## ordered AgGa<sub>0.5</sub>Al<sub>0.5</sub>S<sub>2</sub> in I-4, tetragonal
PET-OMAD-S (machine-learned potential) results
elastic constant C44: 22.13 GPa
highest zone-centre vibration of the computed cell: 420.5 cm⁻¹